When NaNi₃O₆ (space group C2/m, monoclinic) (element: Ni) is calculated with PBEsol+U+V, the average linear-response Hubbard U is 9.77 eV, the metal–ligand Hubbard ⟨V⟩ (LR) is 1.36 eV and the d-projected weight at the valence-band maximum (VBM) within PBEsol+U+V is 13 %.